First-principles data

Q: What does r2SCAN give for Li3CoFeS4 in Cm?
A: The E_form is -0.96 eV per atom.

Q: What does r2SCAN give for Mo3In in Pm-3n?
A: The E_form is 0.14 eV per atom.

Q: What does r²SCAN+U give for orthorhombic FeTiB₂O₆ in Immm, #71?
A: The E_form is -2.49 eV per atom.

Q: What does r2SCAN give for hexagonal Y₃InN₄ in P6₃/mmc, #194?
A: The E_form is -1.28 eV per atom.

Q: What does r²SCAN+rVV10 give for LaBiSbO6 in P21/c?
A: The E_form is -2.13 eV per atom.

Q: What does r2SCAN give for rhombohedral Li₂PO₃F in R3̄, #148?
A: The E_form is -2.63 eV per atom.

Q: What does r2SCAN give for MgAl2SiO6 in P2/c?
A: The E_form is -3.17 eV per atom.

Q: What does r2SCAN give for trigonal Gd₃O₄ in P3̄1m, #162?
A: The E_form is -3.49 eV per atom.

Task: estimate the r²SCAN+rVV10 result for In2SbTe5 in P1.
Answer: E_form -0.27 eV per atom

Q: What does r2SCAN give for trigonal Cr₂Au₂C in P3̄m1, #164?
A: The E_form is -0.03 eV per atom.

Task: estimate the r²SCAN+U result for monoclinic MgTi₃O₄ in C2/m, #12.
Answer: E_form -2.66 eV per atom

Task: estimate the r2SCAN result for SiO2 in Pbca.
Answer: E_form -2.82 eV per atom
Experiment gives SiO2 (low quartz (α-quartz), P3121) a formation enthalpy of -910.9 kJ/mol (298 K).

Task: estimate the r²SCAN+U result for triclinic Mn₂FeMoO₆ in P1, #1.
Answer: E_form -1.91 eV per atom

Task: estimate the r²SCAN+rVV10 result for HgBeO2 in P21.
Answer: E_form -1.68 eV per atom

Q: What does r²SCAN+rVV10 give for monoclinic SnSi₂O₅ in P2₁/c, #14?
A: The E_form is -2.61 eV per atom.

Q: What does r²SCAN+rVV10 give for trigonal Ti₂SnSe₆ in P3̄1m, #162?
A: The E_form is -0.95 eV per atom.